According to r²SCAN+rVV10, monoclinic ordered Ba2Sb0.5P0.5 [C2/c, monoclinic] has a 3p-projected electron count per P site in the occupied bands of 5.0 and a phosphorus 3p band centre (filled states only, valence band top at zero) of -2.19 eV.
At the r²SCAN+rVV10 level, Ba5Sb2P [Pnma] shows a 3p-projected electron count per P site in the occupied bands of 4.9 and a phosphorus 3p band centre (filled states only, valence band top at zero) of -2.08 eV.
According to r²SCAN+rVV10, Rb2MnPu2Se6 [C2/m] has a 4p-projected electron count per Rb site in the occupied bands of 6.0, a rubidium 4p band centre (filled states only, valence band top at zero) of -11.07 eV, a 3d-projected electron count per Mn site in the occupied bands of 5.3, a manganese 3d band centre (filled states only, valence band top at zero) of -3.01 eV, a 6d-projected electron count per Pu site in the occupied bands of 2.3 and a 5f-projected electron count per Pu site in the occupied bands of 5.1.
At the r²SCAN+rVV10 level, rhombohedral K4Ce3AgS8 [R-3m, rhombohedral] shows a 3p-projected electron count per K site in the occupied bands of 6.0, a potassium 3p band centre (filled states only, Fermi level at zero) of -13.74 eV, a 4d-projected electron count per Ag site in the occupied bands of 9.9, a silver 4d band centre (filled states only, Fermi level at zero) of -2.86 eV, a 5d-projected electron count per Ce site in the occupied bands of 2.0 and a 4f-projected electron count per Ce site in the occupied bands of 1.0.
According to r²SCAN, triclinic SrMn2AsN2 [P-1, triclinic] has a 3d-projected electron count per Mn site in the occupied bands of 5.4, a manganese 3d band centre (filled states only, valence band top at zero) of -3.66 eV, a 4s-projected electron count per As site in the occupied bands of 1.8, an arsenic 4s band centre (filled states only, valence band top at zero) of -11.39 eV, a 4p-projected electron count per As site in the occupied bands of 4.1 and an arsenic 4p band centre (filled states only, valence band top at zero) of -3.17 eV.
According to r²SCAN+rVV10, monoclinic FePtSe4 [C2/m, monoclinic] has a 3d-projected electron count per Fe site in the occupied bands of 6.5, an iron 3d band centre (filled states only, Fermi level at zero) of -2.79 eV, a 5d-projected electron count per Pt site in the occupied bands of 8.4, a platinum 5d band centre (filled states only, Fermi level at zero) of -4.25 eV, a 4p-projected electron count per Se site in the occupied bands of 4.3 and a selenium 4p band centre (filled states only, Fermi level at zero) of -3.58 eV.
According to r²SCAN, monoclinic BaRuV2O8 [C2/m, monoclinic] has a 2p-projected electron count per O site in the occupied bands of 4.8 and an oxygen 2p band centre (filled states only, valence band top at zero) of -3.98 eV.
According to r²SCAN+rVV10, Rb6I5 [C2/m] has a 4p-projected electron count per Rb site in the occupied bands of 6.0, a rubidium 4p band centre (filled states only, valence band top at zero) of -13.13 eV, a 5p-projected electron count per I site in the occupied bands of 5.8 and an iodine 5p band centre (filled states only, valence band top at zero) of -4.15 eV.